Ga3Ca2Ge [P3m1] by DFT (r2SCAN) -> formation enthalpy -0.60 eV per atom
TiHfC2 [R-3m] by the Boltzmann equation for a metal (r2SCAN, scaled by Ziman's formula, with PBEsol's spin-orbit correction) -> phonon-limited resistivity at 77 K from the Ziman formula (r2SCAN, including any spin-orbit correction) 0.83 micro-ohm cm
AlKTe2 [I4/mcm] by Boltzmann equation in r2SCAN -> coherence fraction κC/(κP + κC) at 300 K from r2SCAN BTE calculations 4.80 %, κL anisotropy (max/min) at 300 K from the r²SCAN phonon BTE 4.59, lattice thermal conductivity along the least conductive direction at 300 K (BTE, r2SCAN) 0.84 W/mK, ⟨Γ/ω⟩ (phonon BTE, r2SCAN, 300 K) 1.96 %, orientation-averaged phonon thermal conductivity at 300 K from r²SCAN Boltzmann transport calculations 1.84 W/mK, average lattice thermal conductivity at 300 K for a grain size of 20 nm (r2SCAN) 1.09 W/mK
MnCa3O4(31-1) [C2/m] by r2SCAN+U -> surface energy γ 0.75 J/m2
AlInCdTe4 [I-4], temperature: 900, bands: hse06, doping: 19 by Boltzmann transport with scattering in proportion to the density of states (r2SCAN's bands fitted to HSE06's, with spin-orbit coupling) -> Seebeck coefficient at 900 K and an electron concentration of 10¹⁹ cm⁻³ (scattering rate proportional to the DOS) -329 μV/K, thermoelectric power for 10¹⁹ holes/cm³ at 900 K in the DOS scattering model 358 μV/K
Sc3Sb2Se [P-3m1], (01-13) surface by DFT (r2SCAN) -> E_vac − EF 3.68 eV
Zn4CdSe5 [I-4] by r2SCAN+rVV10 -> mean linear thermal expansion coefficient at 300 K within the full quasi-harmonic approximation (r2SCAN) 6.9 ×10⁻⁶ K⁻¹, degree of cancellation of the positive thermal expansivity contribution by negative-γ phonon modes at T = 300 K (r2SCAN meta-GGA) 25 %
PtCu2Y2Sr2BaO10 [Cm] by r2SCAN+U -> formation enthalpy -2.50 eV per atom
SnNiHo [Pnma] by DFT (r2SCAN) -> formation enthalpy -0.71 eV per atom
AgTi2C [P63/mmc] by DFT (r2SCAN) -> formation enthalpy -0.52 eV per atom
Al4SiC4 [Pnma] by r2SCAN+rVV10 -> magnetic moment 0.00 μB per atom
GaSiO3 [P1], gap: HSE06, wavelength: 248, thickness: 500 by r2SCAN with independent particles and HSE06's gap, where absorption reaches 1 per μm -> E(α = 1 μm⁻¹) 4.82 eV